DFT results

(011)-oriented SnNb2TiH2 surface [Ama2]
functional: r2SCAN+rVV10
γ_surf: 1.80 J m-2

(101)-oriented ZnCuPt2 surface [P4/mmm]
functional: r2SCAN meta-GGA
WF: 4.91 eV

pentaniobium trisilicide [P6_3/mcm]
functional: r2SCAN meta-GGA
formation enthalpy: -0.63 eV per atom
experiment: Nb5Si3 (I4/mcm): formation enthalpy -452.2 kJ/mol

Al20V2Sr [Fd-3m]
functional: r2SCAN meta-GGA
average volume per atom: 16.6 Å3/atom

Rh on 1-plane ZnS on Ge(110)
functional: our DFT code (r2SCAN)
Schottky barrier height for electrons: 0.847 eV

(10-14)-oriented rhodium(III) oxide surface [R-3c]
functional: r2SCAN meta-GGA
γ_surf: 1.94 J m-2

SrLa2S2F4 [I4/mmm]
functional: HSE06 hybrid DFT
theoretical band gap: 2.74 eV

SnLuSbO6 [P312]
functional: r2SCAN meta-GGA
calculated density: 7.43 g cm⁻³
energy of cohesion: 5.35 eV per atom

(001)-oriented Au2Nb3 surface [I4/mmm]
functional: r2SCAN+rVV10
WF: 4.82 eV

WSe2, doped with 10^20.65 cm⁻³ Nb, grown at 1100 °C with anion share 0.52
functional: our DFT code (r2SCAN)
remark: an upper limit
common logarithm of the compensating charge per cubic centimetre: 12

BiI2O6Cl [P-3]
functional: vdW-DF3-opt2
theoretical band gap: 2.59 eV

LaSrAsSe [P4/mmm]
functional: r2SCAN+rVV10
formation enthalpy: -2.06 eV per atom

BiPt2Ca5 [I4/mcm]
functional: DFT (PBE)
formation enthalpy: -0.84 eV per atom

CuI doped to 10^16.4 cm⁻³ with zinc, grown at 200 °C in 10^−3 bar of hydrogen with the anion chemical potential a fraction 1 of the way from the anion-poor to the anion-rich limit, and subsequently annealed at 200 °C
functional: VASP (PBEsol with hybrid band edges)
remark: hydrogen from H2 or its compound with the anion, whichever gives it the lower chemical potential
base-10 logarithm of the hole concentration per cm³: 19.03
common logarithm of the compensating charge per cubic centimetre: 16.09

(10-10)-oriented AlInO3 surface [P6_3/mmc]
functional: r2SCAN+rVV10
γ_surf: 1.38 J m-2

AlSi38BC38N2 [Pm]
functional: r2SCAN meta-GGA
formation enthalpy: -0.32 eV per atom